DFT results

Q: What does rVV10 give for a two-dimensional crystal of GeSb$_2$Se$_2$Te$_2$ (uniaxial ε = +0.75% along the shortest lattice translation) (remark: without LO-TO splitting)?
A: The ω$_{max}$(Γ) is 183 1/cm.